α-cristobalite SiO2(101) surface with a single-silanol density of 4.9 nm⁻², reaction O-W(NtBu)2(NMe2)* + O3 → O-W(NtBu)2(NMeCH2-OOOH)* (oxidant's insertion; following O-H* + W(NtBu)2(NMe2)2 → O-W(NtBu)2(NMe2)* + HNMe2; the grafted W is bonded to one O of the surface), 1.63 nm² cell / rev-vdW-DF2//r2SCAN+rVV10 (remark: not checked against measurements; an electron probably moves on adsorption; the surface has already gained unpaired spins) / adsorption energy of the reactant before it reacts (negative values mean binding): -0.64 eV